Calculated properties

Cu3SbSe4 (I-42m), Li substituting for Cu (site 1 of 2), 1 in 12 / DFT-PBEsol / density of states within about 0.4 eV of the Fermi energy 0.373 states/eV per atom
Co3Ni3Cu (P63/m) / DFT-PBEsol / density of states within about 0.4 eV of the Fermi energy 1.146 states/eV per atom / spin polarization around the Fermi energy -68.19 % / max. atomic spin moment m<sub>s</sub> 1.691 Bohr magnetons
Mn<sub>2</sub>CoGe (P4/mmm) / DFT-PBEsol / density of states within about 0.4 eV of the Fermi energy 0.915 states/eV per atom / spin polarization around the Fermi energy -7.12 % / max. atomic spin moment m<sub>s</sub> 2.211 Bohr magnetons
Zr<sub>2</sub>FeAl<sub>3</sub> (R-3m), neutral Al on the Zr site, 24-atom host supercell / HSEsol / density of states within about 0.4 eV of the Fermi energy 0.408 states/eV per atom / spin polarization around the Fermi energy 12.98 % / total magnetic moment per cell 9.254 Bohr magnetons / max. atomic spin moment m<sub>s</sub> 2.927 Bohr magnetons
Ta<sub>3</sub>Nb<sub>4</sub>N<sub>7</sub> (I4/mmm), Bi replacing Nb (site 1 of 2), doped with 12.5% bismuth / DFT-HSE06 / density of states within about 0.4 eV of the Fermi energy 0.295 states/eV per atom
IrCo7 (Fm-3m), neutral Co vacancy (next to 12 Co), 32-atom cell / DFT-r2SCAN / density of states within about 0.4 eV of the Fermi energy 0.750 states/eV per atom / spin polarization around the Fermi energy -60.90 % / max. atomic spin moment m<sub>s</sub> 2.016 Bohr magnetons
CaAg<sub>2</sub>Si<sub>2</sub> (I4/mmm), neutral Ca monovacancy, 25-atom host supercell / DFT-PBEsol / density of states within about 0.4 eV of the Fermi energy 0.364 states/eV per atom
CaPd<sub>2</sub>Au<sub>4</sub> (I4/mmm), Zn replacing Pd, 1 out of 8 / vdW-DF2 / density of states within about 0.4 eV of the Fermi energy 0.291 states/eV per atom